DFT results

DFT (PBEsol) run on Mg2Cu3O5 (Imm2) finished: formation enthalpy = -1.33 eV atom⁻¹
PBEsol+D3(BJ) run on CuO (P63/mmc), under biaxial strain of +3% in the (0001) plane finished: theoretical E_gap = 0.00 eV